DFT results

Sr2PtIn6 (P-3m1), (10-10) surface, 11.2 Å film | HISS+SOC | vacuum work function: 3.1 eV
Sc3IrO (R-3c), (10-10) surface, 3.5 Å film | DFT (r2SCAN) | vacuum work function: 2.8 eV
FePSe (P21/c), (001) surface plane, 5.3 Å thick | TM | vacuum work function: 4.9 eV
V5Cr4Ni (P4/mmm), (101) surface plane, 8.5 Å thick | DFT (r2SCAN) | vacuum work function: 3.7 eV